DFT results

We ran transition-state theory on ωB97M-V//r²SCAN+rVV10 on the reaction O-H* + HfCl4 → O-HfCl3* + HCl at a full inhibitor layer of pivalic acid (bound by tBuCOOH + OH* → C5H9O2* + H2O; 2.8 per nm²), less one molecule per cell, on amorphous SiO2 with 4.1 OH per nm² (1.45 nm² cell, gas at 10 Pa) (remark: not checked against measurements; one patch of a glass that a learned potential made; the slab has a lower form; with estimated vibrations) and found that its log10(net TOF / s⁻¹) at 150 °C, without competing reactions is 4.2, its log10(net TOF / s⁻¹) at 250 °C, without competing reactions is 4.1 and its log10(net TOF / s⁻¹) at 350 °C, without competing reactions is 4.1.
When SiCl2N(CH3)2 adsorbed on Ni-terminated δ-Ni2Si(100) (axes b < a < c) is calculated with optB88-vdW//rev-vdW-DF2 (remark: the same calculation in rev-vdW-DF2 missed its lab check), the E_f vs. CH4(g), NH3(g), SiH4(g), HCl(g) and H2(g) is -2.36 eV.
We ran r2SCAN on an In atom (bonded to 6 O; to 5 O without the defect; 2.51 Å from the defect) at interstitial H (charge +1; as a hydroxyl; nearest metals In at 2.5 Å, In at 2.6 Å, In at 2.8 Å, In at 2.9 Å and In at 2.9 Å) in a-In–Ga–Zn–O with cation ratio In:Ga:Zn = 10:1:1 (remark: not checked against measurements; a learned potential made the glass; the structure isn't a minimum in HSE06; includes a lasting rearrangement of the glass; without the cell's charged background, about 0.2 eV higher per unit of positive charge; with the core hole its sign may differ) and found that its initial-state In 1s binding energy relative to the average for indium in the defect-free film is 0.13 eV and its In 1s binding energy shift in the initial-state approximation, relative to the same atom without the defect is 0.15 eV.
We ran r²SCAN+rVV10 on perovskite SrTiO3 with 1 La for Sr and 1 Al for Ti in 4 formula units (lowest arrangement found, (001) film at -3% biaxial strain, space group P2) (remark: not checked against measurements; for one orientation of the dopants) and found that its O-projected weight of the valence band edge is 0.97 and its Ti-projected weight of the conduction band edge is 0.96.
We ran r²SCAN+rVV10 on a surface Ta atom (bonded to 5 N, and to Cl of the adsorbate; 0.6 Å below the adsorbate-free surface's top heavy atom; one of 4 alike) beside reacted SiCl4 (split into Si (on N) and 4 × Cl (on Ta)) on clean cubic TaN(100) in a distorted geometry (adsorption density 0.65 nm⁻²) (remark: the thin slab distorts; the surface is metastable, as it has a lower form; other products may be lower) and found that its shortest Ta–N bond is 2.25 angstrom, its longest Ta–N bond is 2.31 angstrom and its interatomic distance of the Ta-Cl bond (substrate to adsorbate) is 2.47 angstrom.
We ran r²SCAN+rVV10 on rev-vdW-DF2 geometries on an ordered monolayer of the thiol C18H38S (R-SH → RS* + ½ H2, R = octadecyl) on bare Ir(111) (5.24 molecules per nm², 1 per cell) (remark: this kind of calculation missed its lab check; such changes were mostly too negative) and found that its ΔΦ is -2.32 eV.
We ran HSE06 on a defect pair of a missing In atom and a N atom occupying an O lattice site in InGaZnO4 [P2/m, no. 10] (Ga and Zn ordered in rows, charge 0, spin 1, on the In site with 6 O at a mean 2.19 Å and the O site with 1 Ga and 3 In at a mean 2.15 Å, about C1 symmetry, nucleus: Ga with 5 O at 1.86 to 2.09 Å, 4.49 Å from the atom with the most spin) (remark: the isotropic part lacks core polarization) and found that its gallium-69 hyperfine parameter along the principal axis of weakest coupling is -1.77 MHz, its middle principal value of A(⁶⁹Ga) by magnitude is -2.20 MHz and its largest-magnitude principal value of the ⁶⁹Ga hyperfine tensor is -2.41 MHz.
When a substrate-free layer, 1.9 nm thick, parallel to the (110) plane of RuAl [Pm-3m, no. 221] (9 atomic planes, ordered array of 7.9 H adatoms per nm² on the upper surface, at 300 K, current flow in the [1-10] direction) is calculated with RPBE on rescaled r²SCAN geometries (remark: not checked against measurements; a slightly lower magnetic state may exist), the width-normalized ballistic conductance at ΔE_F = -0.2 eV is 23.1 G₀/nm, the width-normalized ballistic conductance at ΔE_F = -0.1 eV is 21.8 G₀/nm, the width-normalized ballistic conductance at ΔE_F = +0.1 eV is 18.2 G₀/nm and the width-normalized ballistic conductance at ΔE_F = +0.2 eV is 15.8 G₀/nm.
When CHNH2 surface species on an Al3Ti(110) slab with aluminum termination is calculated with rev-vdW-DF2, the net Bader charge of the adsorbate is -1.41 e, the work-function difference between the surface with and without the adsorbate, one adsorbate per 1.4 nm² is -0.44 eV and the maximum harmonic vibrational wavenumber of the adsorbate is 3345 1/cm.
We ran RPBE//r²SCAN+rVV10 on initially bare GaN(10-10), after replacing 2.0 N per nm² by 3 Cl each (0.99 nm² cell) and found that its vacuum level offset between the modified and unmodified surfaces (modified minus unmodified), referenced to the bulk-like region of the slab is 1.97 eV.
We ran transition-state theory on ωB97M-V//r²SCAN+rVV10 on the reaction N-H* + Ru(tmm)(CO)3 → N-Ru(CO)3(tmm·H)* (Ru(tmm)(CO)3 = tricarbonyl(trimethylenemethane)ruthenium) at a full inhibitor layer of butylamine (bound by BuNH2 → C4H11N*; 1.7 per nm²) on a-Si3N4 surface bearing 4.3 NH2 groups and 4.3 NH groups per nm² (supercell area 1.16 nm², p_gas = 10 Pa) (remark: not checked against measurements; a higher saddle may lie on the way; an unconfirmed saddle; its edge-sharing tetrahedra may be unusually reactive; one patch of a glass that a learned potential made; the slab has a lower form; with estimated vibrations) and found that its Arrhenius activation energy of the reaction from the adsorbed state at 250 °C is 1.53 eV, its log10 of the first-order rate constant for reaction of the adsorbed species, in s⁻¹, at 250 °C is -2.4 and its log10 of the forward rate per site in s⁻¹ at 250 °C, ignoring the reverse reaction is -8.6.
When 5-atom indium cluster on the (111) surface of silicon, each top Si atom capped by one H (no chemical reaction with the support) is calculated with rev-vdW-DF2 (remark: the same calculation in r2SCAN+rVV10 missed its lab check; a larger cell may hold a lower, longer shape; rests on an intact structure that is metastable against reacting with the surface; the flat form may be barely stable, or a saddle), the energy of the heaped or upright form less the flat-lying form is -0.17 eV.
We ran PW6B95-D3(BJ)//ωB97X-D3(BJ) on the gas-phase reaction WF6 + HOSiH2OSiH2OH → W(OSiH2OSiH2OH)F5 + HF (second reactant: a molecular model of a pair of neighbouring silanols; surface modeled: silica) (remark: not checked against measurements; a proton relay through the neighboring OH wasn't searched, and can be far lower) and found that its Δ‡H at 298 K (singlet PES, referenced to separated reactants) is 45.4 kJ/mol.
We ran HSE06-D3(BJ)//r²SCAN+rVV10 with a CCSD(T) cluster correction on the reaction CH3* + H* → CH4(g) (recombinative desorption) at neighbouring atoms of two dimers in one row (Si-CH3 and Ge-H) on otherwise H-covered Si(001)-2×1 (2.36 nm² cell) (remark: r2SCAN+rVV10 missed its lab check on barriers; a state with two lone dangling bonds may have a lower, spin-polarized form) and found that its reaction barrier is 3.08 eV.
We ran HSE06 (relaxed in HSE06) on the N-for-O substitution in amorphous Ga-Zn oxide with 1 Ga to every 5 Zn (former O site (4 × Zn, originally 1.93, 1.95, 1.95, 2.02 Å), E_F at CB edge, vs. 1/2 N2 and 1/2 O2) (remark: a learned potential made the glass; not checked against measurements, and a related check on crystals missed; one site in one model) and found that its defect formation energy, q = +1 is 6.20 eV, its defect formation energy, q = 0 is 4.72 eV and its defect formation energy, q = -1 is 3.56 eV.
We ran ωB97M-V//ωB97X-D3(BJ) on the gas-phase dissociation Ru(acac)(CO)2⁺ → Ru(acac)(CO)⁺ + CO (acac: acetylacetonato) (remark: not checked against measurements; far from the other functionals) and found that its ΔE_diss(0 K) is 1.73 eV.
We ran RPBE ΔSCF on r²SCAN+rVV10 geometries on a surface Mo atom (bonded to 10 Mo, and to C of the adsorbate; level with the adsorbate-free surface's top heavy atom) beside intact adsorbed CF3COOH on clean Mo(110) surface (adsorption density 0.89 nm⁻²) (remark: its lab check passed, but had no case like this) and found that its molybdenum 3d5/2 electron binding energy below the Fermi level after calibration against a single experimental peak is 227.57 eV and its Mo 3d5/2 binding energy shift relative to the substrate peak is -0.32 eV.
When I/NiAl(110) adlayer system with atomic I on the mixed Al/Ni termination (lateral cell area: 0.94 nm²) is calculated with r²SCAN+rVV10//rev-vdW-DF2 (remark: not checked against measurements), the average formation energy per adsorbate at a coverage of 1.1 nm⁻², relative to gas-phase I2 is -1.85 eV, the average formation energy per adsorbate at a coverage of 2.1 nm⁻², relative to gas-phase I2 is -1.87 eV, the average formation energy per adsorbate at a coverage of 3.2 nm⁻², relative to gas-phase I2 is -1.88 eV, the average formation energy per adsorbate at a coverage of 4.3 nm⁻², relative to gas-phase I2 is -1.89 eV, the average formation energy per adsorbate at a coverage of 5.3 nm⁻², relative to gas-phase I2 is -1.78 eV and the average formation energy per adsorbate at a coverage of 6.4 nm⁻², relative to gas-phase I2 is -1.74 eV.
When the Hf self-interstitial in monoclinic HfO2 (ground-state configuration in each charge state) is calculated with r2SCAN (remark: the supercell may bias an open shell's anisotropy; not checked against measurements), the strain derivative of the defect formation energy, dE_f/dε, for biaxial tension in the (001) plane, q = +3, E_F at the VBM is -214 meV/% and the dE^f/dε under [100] uniaxial tension, charge state +3, E_F = E_V is -30 meV/%.
When Zr2CuSi4 [Cmcm, no. 63] (crystal structure from r2SCAN, cell edges c, a, b in order of increasing length) is calculated with r²SCAN + Boltzmann transport with a constant mean free path (remark: this method missed its lab check; a component's sign depends on the scattering that is assumed; so anisotropic that a polycrystal's value can lie far from the mean), the ordinary R_H (B ∥ a, B → 0, 295 K) is 9.15 ×10⁻¹⁰ m³/C, the 295 K ordinary Hall coeff. (low field, B along b, − for electrons, + for holes) is 1.18 ×10⁻¹⁰ m³/C, the 295 K low-field ordinary Hall coefficient (B along c, electrons negative, holes positive) is 11.7 ×10⁻¹⁰ m³/C and the direction-averaged initial slope dρ_H/dB of the ordinary Hall resistivity at 295 K (negative if electron-like) is 7.33 ×10⁻¹⁰ m³/C.
When the N-for-O substitution in amorphous In-Zn oxide with 2 In to every 1 Zn (O site with d(O–Zn) = 1.98 Å and d(O–In) = 2.12, 2.12, 2.59 Å in the defect-free cell, ε_F at CBM, μ = ½E(N2) and ½E(O2)) is calculated with r2SCAN (remark: a learned potential made the glass; not checked against measurements, and a related check on crystals missed; one site in one model), the defect formation energy, q = +1 is 5.29 eV.
When fluorite-type AuAl2 is calculated with RPBE + Boltzmann transport with electron-phonon scattering (remark: the same calculation in r2SCAN missed its lab check on Hall coefficients for a constant mean free path), the normal Hall coefficient at 295 K (low field, negative for n-type conduction) is 1.77 ×10⁻¹⁰ m³/C and the μ_Hall (T = 295 K, e-ph scattering only) is 28 cm2/V·s.
When an O vacancy with 2 La in place of 2 Hf beside it near the interface of amorphous HfO2 on amorphous In2O3 (0.0 Å into the amorphous HfO2 from interface 1) is calculated with HSE06 (remark: one site in one model; shallow levels aren't counted; the defect moves or rebonds away from this site), the stable charge state at the VBM of amorphous In2O3 is 2 e and the equilibrium defect charge in the n-type limit, E_F = E_C of amorphous In2O3 is 0.00 e.
We ran LAK on r²SCAN geometries on an O atom (bonded to 1 Ga and 2 Zn at 1.83 to 1.98 Å) in a-In–Ga–Zn–O with cation ratio In:Ga:Zn = 1:1:4 (no defects, quench #2) (remark: such values missed their lab check; a learned potential made the glass) and found that its ¹⁷O quadrupole coupling C_Q (eQV_zz/h) is -2.56 MHz.
We ran rev-vdW-DF2//r²SCAN+rVV10 on atomic Cl adsorbed on hydroxylated anatase TiO2(001), with 4.7 terminal OH per nm² (coverage 0.78 per nm²) (remark: not checked against measurements; the real surface's reconstruction is left out) and found that its adsorption energy, defined as E(adsorbate/surface) − E(surface) − E(free adsorbate) is -0.72 eV and its E_ad referenced to 0.5 Cl2 is 0.70 eV.
We ran r²SCAN on r²SCAN+rVV10 geometries on La in place of Hf at the 180° domain wall on (010) in polar orthorhombic (Pca21) Hf0.5Zr0.5O2 (with the tetragonal pattern kept and the polar layers in register, cations ordered in planes that alternate along c, at +1% biaxial strain across the polar axis, charge -1, defect at (0, 0, 0) of the non-polar parent's cell, one defect per 53 Å² of wall, wall moving with oxygen staying in its cation tetrahedron) (remark: not checked against measurements; uncorrected for its images' field, which can attract the wall) and found that its ΔE‡ of the domain-wall step through the defect, easier direction is 0.120 eV, its E_b (wall step through the defect, harder direction) is 0.292 eV, its overall energy barrier for the domain wall to pass the defect, easier direction is 0.347 eV and its overall activation energy for the domain wall to cross the defect, harder direction is 0.372 eV.
We ran ωB97M-V//ωB97X-D3(BJ) on the gas-phase dissociation NiCpH → NiH + Cp (remark: not checked against measurements; unsure, as CCSD(T) disagrees) and found that its D_0 is 2.71 eV.
We ran r²SCAN+rVV10 on a 4-layer stack of InSe in AbbA BccB AbbA BaaB stacking (stacking listed bottom to top, anions in uppercase) (remark: not checked against measurements) and found that its change in average atomic-site electrostatic potential from layer 1 to layer 2 (numbered from the bottom up) is 11.5 mV, its transferred electron density Δn from layer 1 (lower) to layer 2 (upper) is 0.22 ×10¹² cm⁻², its change in average atomic-site electrostatic potential from layer 2 to layer 3 (numbered from the bottom up) is 2.0 mV, its transferred electron density Δn from layer 2 (lower) to layer 3 (upper) is -0.33 ×10¹² cm⁻², its change in average atomic-site electrostatic potential from layer 3 to layer 4 (numbered from the bottom up) is -14.5 mV and its transferred electron density Δn from layer 3 (lower) to layer 4 (upper) is 0.13 ×10¹² cm⁻².
We ran ωB97M-V/SMD//B3LYP-D4 with no outer waters on HPO4²⁻ dissolved in water (singlet, protonated at phosphoryl O; ligand, in any protonation state: phosphate) and found that its intrinsic atomic orbital (IAO) charge of the most negative donor atom is -1.22 e and its partial charge on the most positive H atom from intrinsic atomic orbital analysis is 0.405 e.
When CH3(a) → CH2(a) + H(a) on the Al-terminated (001) face of θ-CuAl2 is calculated with RPBE//rev-vdW-DF2 (remark: not checked against measurements), the reaction energy with each species adsorbed separately is 0.11 eV.
We ran rev-vdW-DF2 on CH3CHCH* → CH3CCH* + H* on Ni(111) and found that its d(C–H) at the transition state for the bond being cleaved is 1.28 angstrom, its absolute value of the transition-state imaginary frequency, frozen slab is 126 1/cm, its transition-state net Bader charge of the adsorbate is -0.49 e and its ZPE correction to E_a,fwd is -0.10 eV.
We ran r²SCAN + transition-state theory on interstitial hydrogen in amorphous indium gallium zinc oxide (In:Ga:Zn = 3:1:2) (168-atom cell, configuration 3) (remark: a learned potential made the glass; the activation energy is too high, to judge by measurements; corrected for the glass's own relaxation) and found that its Arrhenius E_a of defect diffusivity D, charge +1, 100–400 °C is 1.19 eV and its log10 of the diffusion pre-exponential factor D_0 in cm²/s, charge state +1, 100 to 400 °C is -2.7.